DFT results

LiBiI4 (Imma, No. 74), under biaxial strain of -1% in the (001) plane | PW91 | calculated direct gap Eg,dir: 1.835 eV
HfSi2N4 (Cc, No. 9) | LDA | calculated band gap: 1.85 eV